First-principles data

Formula	Space group	Case	Method	Surface energy [J/m²]
GaAlInN$_3$(11$\bar{2}$0) surface	P3m1, No. 156	slab thickness = 7.6 Å	PET-OMat-S+D3(BJ) (machine-learned potential)	2.19
NiAgIn$_3$(11$\bar{2}$0) surface	P3m1, No. 156	slab thickness = 7.0 Å	MACE-MPA-0 (machine-learned potential)	0.57